Computed values

Within rev-vdW-DF2, the Co_6 cluster on α-cristobalite SiO$_{2}$(101) with 4.9 Si-CH$_{3}$ groups per nm² (lowest form found, unreacted with the surface) (remark: the same calculation in r2SCAN+rVV10 missed its lab check; rests on an intact structure that is metastable against reacting with the surface) is found to have a binding energy per atom against isolated adatoms (positive if bound) of 2.54 eV, an energy per atom relative to the bulk metal of 2.29 eV, a binding energy per atom against free atoms (positive if bound) of 2.88 eV, an energy to split into adsorbed clusters of 4 and 2 atoms of 4.35 eV and an energy to split into adsorbed clusters of 3 and 3 atoms of 5.28 eV.
CH$_{3}$N(CH$_{3}$)CHCHN(CH$_{3}$)CH$_{3}$ adsorbed on the Co(0001) surface was studied in r2SCAN+rVV10//rev-vdW-DF2 (remark: the same calculation in rev-vdW-DF2 missed its lab check on binding energies), where its harmonic free energy of adsorption at 10 Pa (200 °C) equals -0.72 eV, its harmonic free energy of adsorption at 10 Pa (300 °C) equals -0.40 eV and its harmonic free energy of adsorption at 10 Pa (400 °C) equals -0.09 eV.
the gas-phase dissociative ionization e⁻ + Ta(tBu)Cl4 → TaCl4⁺ + tBu + 2 e⁻ was studied in PBE0-D3(BJ)//ωB97X-D3(BJ) (remark: not checked against measurements), where its thermochemical threshold energy at 0 K equals 8.93 eV.
O interstitial near the amorphous HfO$_{2}$/amorphous In$_{3}$GaZn$_{2}$O$_{8}$ interface (2.8 Å into the amorphous HfO2 from interface 1, bonded to 3 Hf + 1 O at charge +2, bonded to 3 Hf at charge -2) was studied in HSE06 (remark: one site in one model; the defect moves or rebonds away from this site; this method missed its lab check), where its isotropic O-17 hyperfine coupling of the atom with the most spin (charge state -1) equals -53.3 MHz.
a zero-bias MIM junction of FE Hf$_{0.5}$Zr$_{0.5}$O$_{2}$(111) (Pca2_1) with Ru(0001) on both sides (6 cation planes thick, ordered alloy, hcp Ru strained to fit the film, abrupt single-domain model, polarization counted from cubic fluorite, with 1/4 O removed for each outermost cation at its top interface, polarized toward the top interface, at the interface that the polarization points away from) was studied in r2SCAN+rVV10 (remark: not checked against measurements), where its areal density of contacts from the film's Hf to the electrode's Ru equals 15.5 per nm², its shortest length of contacts from the film's Hf to the electrode's Ru equals 3.00 Å and its mean length of contacts from the film's Hf to the electrode's Ru equals 3.43 Å.
Within LAK ΔSCF on r2SCAN geometries, a Zn atom (neighbours O at 2.01, 2.04, 2.05, 2.19 and 2.33 Å; nearest metal Zn at 2.93 Å; 2.93 Å from the defect) at interstitial H (charge +1; as a hydroxyl; nearest metals Ga at 2.4 Å, Zn at 2.5 Å, Zn at 2.8 Å, Zn at 2.9 Å and Zn at 2.9 Å) in In-Ga-Zn oxide (amorphous, 1:3:2 metal atomic ratio) (remark: not checked against measurements; a learned potential made the glass; without the cell's charged background, about 0.2 eV higher per unit of positive charge) is found to have a core-level Zn 2p binding-energy shift (relative to its element's mean in the defect-free film) of 0.56 eV.
Within rev-vdW-DF2, Ti(NH$_{2}$)Cl$_{2}$(ad) → Ti(HCl)(NH)Cl(ad) on TiN(100) (N/Ti-terminated) (remark: this method missed its lab check) is found to have an activation barrier from the adsorbed reactant of 2.59 eV.
Within transition-state theory on r2SCAN+rVV10, the reaction N-H* + Ru(C6H6)(chd) → N-Ru(C6H6)(chd·H)* (Ru(C6H6)(chd) = (benzene)(1,3-cyclohexadiene)ruthenium) at a full inhibitor layer of acetylacetone (enol) (bound by Hacac + NH2* → C5H7O2* + NH3; 3.4 per nm²), less one molecule per cell, on amorphous Si$_{3}$N$_{4}$, surface groups: 4.3 NH$_{2}$/nm² + 4.3 NH/nm² (1.16 nm² cell, gas at 10 Pa) (remark: not checked against measurements; a spectator ligand has slipped on or left its metal; an unconfirmed saddle; its edge-sharing tetrahedra may be unusually reactive; one patch of a glass that a learned potential made; the product can fall back, so it assumes a further step that takes 1 s; the slab has a lower form; with estimated vibrations) is found to have a log10 of the net rate per site in s⁻¹, ignoring competing reactions (150 °C) of -30.8, a log10 of the net rate per site in s⁻¹, ignoring competing reactions (250 °C) of -27.8 and a log10 of the net rate per site in s⁻¹, ignoring competing reactions (350 °C) of -25.8.
magnesium-doped ZnO, hexagonal BN-like polymorph with planarity enforced, 41.7% cation-site doping (stress-free, one quasi-random Zn28Mg20O48 cell) was studied in HSE06 on r2SCAN+rVV10 geometries (remark: not checked against measurements), where its highest filled level relative to the wurtzite phase's (aligned at the anions) equals 0.34 eV and its lowest empty level relative to the wurtzite phase's (aligned at the anions) equals 0.14 eV.
Within PBE0-D3(BJ)//ωB97X-D3(BJ), the gas-phase dissociation In(SiMe3)Cl2 → InCl2 + SiMe3 (remark: not checked against measurements) is found to have a bond dissociation energy at 0 K of 2.76 eV.
The reaction H(surface) + HF(g) → F(surface) + H2(g) on 4H-SiC(0001), with one H on each top Si atom, after replacing 1.0 H per nm² by F (0.98 nm² cell) was studied in RPBE//r2SCAN+rVV10 (remark: r2SCAN+rVV10 missed its lab check on metals; on the hexagonally stacked one of this polytype's two terraces), where its mean reaction energy (from zero up to this coverage) equals -1.12 eV.
Within r2SCAN, Si$_{3}$Ge:Bi (P-4m2, [Bi] = 7.5×10²⁰ cm⁻³, 6.25% of Ge sites) (ordered alloy, periodic array of neutral dopants, at the undoped r2SCAN lattice, no spin-orbit coupling) (remark: not checked against measurements) is found to have a dopant scattering potential for electrons (rms matrix element times cell volume, between states 0.57 Å⁻¹ apart and 0.21 eV from the band edge) of 47 eV Å³.
the gas-phase reaction WO3 → WO2 + O was studied in optB88-vdW//PBE0-D3(BJ) (remark: not checked against measurements), where its reaction enthalpy at 298 K equals 628.5 kJ/mol.
An In atom (bonded to 6 O; 3.88 Å from the defect) at an O vacancy holding two H (charge +2; as one H on metal and a hydroxyl; the missing O was bonded to 1 In and 3 Zn; nearest metals Zn at 1.7 Å, Zn at 2.2 Å, Zn at 2.2 Å, In at 2.5 Å and Zn at 3.0 Å) in In-Ga-Zn oxide (amorphous, 2:1:3 metal atomic ratio) was studied in r2SCAN (remark: not checked against measurements; a learned potential made the glass; without the cell's charged background, about 0.2 eV higher per unit of positive charge; with the core hole its sign may differ), where its initial-state In 1s binding-energy shift (relative to its element's mean in the defect-free film) equals 0.18 eV and its initial-state In 1s binding-energy shift (relative to the same atom without the defect) equals -0.25 eV.
Ag at an interstitial site in hexagonal La$_{2}$O$_{3}$ (space group P-3m1, No. 164) was studied in r2SCAN with HSE06 band edges (remark: a lower state may be missing), where its zero phonon line (hole capture at charge -1) equals 3.63 eV, its relaxation energy (hole capture at charge -1) equals 0.95 eV, its mean phonon energy (hole capture at charge -1) equals 46 meV, its classical barrier to nonradiative capture (hole capture at charge -1) equals 1.90 eV and its emission width at 300 K (hole capture at charge -1) equals 0.58 eV.
Within r2SCAN+rVV10, Mn_6 on clean GaN(10-10) (lowest flat-lying form) (remark: the flat form isn't level) is found to have a shortest Mn-Mn distance within the cluster of 2.61 Å, a shortest distance to a surface N atom of 1.96 Å, a net Bader charge on the cluster of 2.72 e, a net Hirshfeld spin moment on the cluster of 0.1 μB and an adhesion energy against the free cluster frozen in this shape (positive if bound) of 11.60 eV.
Within HSE06, Li$_{2}$CuP (lithium copper phosphide) (space group P6$_{3}$/mmc, No. 194) (r2SCAN structure) is found to have a mean Fermi velocity of 5.46 ×10⁵ m/s.
Within r2SCAN, an O atom (bonded to 2 In, 1 Ga and 1 Zn; 3.39 Å from the defect) at interstitial H (charge -1; as H on metal; nearest metals Ga at 1.6 Å, Ga at 2.1 Å, Ga at 3.1 Å, In at 3.2 Å and In at 3.2 Å) in In-Ga-Zn oxide (amorphous, 3:1:1 metal atomic ratio) (remark: not checked against measurements; a learned potential made the glass; usually not the lowest form at this charge; without the cell's charged background, about 0.2 eV higher per unit of positive charge; with the core hole its sign may differ) is found to have an initial-state O 1s binding-energy shift (relative to its element's mean in the defect-free film) of 0.27 eV and an initial-state O 1s binding-energy shift (relative to the same atom without the defect) of -0.13 eV.
Within r2SCAN+rVV10, a free-standing (011) slab of polar orthorhombic (Pca21) Hf$_{0.5}$Zr$_{0.5}$O$_{2}$ with 8 cation layers (polar axis c, Hf and Zr in alternate planes, with 1 × (O replaced by NH) on each face per 37 Å² cell, faces named by its polarization as cut) (remark: not checked against measurements; the film left that phase as it relaxed, and what it became depends on the search) is found to have a spacing between cation layers 1 and 2 (counted from the polarization's positive face) of 1.169 Å, a spacing between cation layers 2 and 3 (counted from the polarization's positive face) of 2.481 Å, a spacing between cation layers 3 and 4 (counted from the polarization's positive face) of 1.282 Å, a spacing between cation layers 4 and 5 (counted from the polarization's positive face) of 2.398 Å, a spacing between cation layers 5 and 6 (counted from the polarization's positive face) of 1.283 Å and a spacing between cation layers 6 and 7 (counted from the polarization's positive face) of 2.477 Å.
the gas-phase reaction InH2(NMe2) → InH3 + MeN=CH2 was studied in transition-state theory on r2SCAN-D4//PBE0-D3(BJ) (remark: not checked against measurements), where its log10 of the high-pressure rate constant in s⁻¹ (200 °C) equals -1.0, its log10 of the high-pressure rate constant in s⁻¹ (300 °C) equals 1.5 and its log10 of the high-pressure rate constant in s⁻¹ (400 °C) equals 3.3.
A free-standing (110) nanofilm (thickness 2.29 nm) of Rh (space group Fm-3m, No. 225) (17 atomic layers, 300 K, current along [001]) was studied in PBEsol on rescaled r2SCAN geometries (remark: not checked against measurements; functionals differ widely on its moments), where its ballistic conductance per width equals 45.4 G₀/nm, its ballistic conductance per cross-sectional area equals 1.55 ×10¹⁵ S/m², its ratio to the bulk's ballistic conductance per area equals 0.648 and its ratio to the bulk's conductivity (at the same constant relaxation time) equals 0.406.
A C atom (in CF; bonded to F, and to O and Al of the surface) of reacted CF2 (split into CF (on Al and O) and F (on Al)) on pristine (0001) facet of α-phase Al$_{2}$O$_{3}$ (coverage 0.73 per nm²) was studied in r2SCAN on r2SCAN+rVV10 geometries (remark: other products may be lower; less sure, as electrons probably drifted into a level that the hole pulls down), where its Bader charge of C (with the core hole, counting its charge) equals 0.58 e and its adsorbate's gain of Bader electrons with the core hole (which overstates the charge transfer) equals 1.19.
Within r2SCAN+rVV10, the etch step (*Si)2(*SiH)GeF + HF(g) + H2O(g) → (*Si)2GeF2 + *SiH2 + H2O(g) (HF breaking the Ge-Si dimer bond, with H2O as the proton's relay; Ge in place of the reacting Si atom) on (2×1) Si(100) with H on every dimer atom, one each (1.18 nm² cell) is found to have a zero-point correction to the activation barrier (from the adsorbed state) of -0.09 eV, a zero-point correction to the transition-state energy (relative to the separated reactants) of 0.09 eV, a zero-point correction to the co-adsorption energy of both molecules before reaction of 0.17 eV and a zero-point correction to the reaction energy (from the separated reactants to the separated products) of 0.02 eV.
Within rev-vdW-DF2, HCl adsorbed on Al/Co-terminated CoAl(110) is found to have a zero-point energy change on adsorption of 0.01 eV, a net Bader charge on the adsorbate of -0.12 e, a work function change on adsorption (one adsorbate per 0.91 nm²) of 0.46 eV and a highest harmonic wavenumber of the adsorbate of 2284 cm-1.